DFT results

compound	symmetry	system	theory	result
PdRh2Se4	C2/m, #12	-	r2SCAN+rVV10	ρ_calc 7.86 g/cm3; E_hull (compound itself excluded from the hull) 51 meV/atom; E_coh 4.27 eV atom⁻¹; total DOS at the Fermi energy 0.51 per eV per atom
triclinic Mn4Al11	-	-	r2SCAN	ρ_calc 4.02 g/cm3; E_hull (compound itself excluded from the hull) 9 meV/atom; E_coh 3.72 eV atom⁻¹; total DOS at the Fermi energy 0.30 per eV per atom
Hf2Nb2C3	R-3m, #166	-	r2SCAN	ρ_calc 10.42 g/cm3; E_hull (compound itself excluded from the hull) 9 meV/atom; total DOS at the Fermi energy 0.24 per eV per atom
Sc2AuZn	P4/mmm, #123	-	r2SCAN	ρ_calc 7.74 g/cm3; E_hull (compound itself excluded from the hull) -8 meV/atom; total DOS at the Fermi energy 0.40 per eV per atom
AgIn2AlAs2Te2	P-4m2	-	r2SCAN+rVV10	ρ_calc 5.49 g/cm3; E_hull (compound itself excluded from the hull) 32 meV/atom; E_coh 3.29 eV atom⁻¹
Zr3Sb	I-4, #82	no spin	r2SCAN	ρ_calc 7.07 g/cm3; E_coh 5.48 eV atom⁻¹; total DOS at the Fermi energy 0.597 per eV per atom
HfZr3O8	I-42m, #121	-	r2SCAN	ρ_calc 7.14 g/cm3; E_hull (compound itself excluded from the hull) 32 meV/atom; E_coh 7.57 eV atom⁻¹
Ge16O	C2, #5	no spin	r2SCAN	ρ_calc 5.18 g/cm3; E_coh 3.90 eV atom⁻¹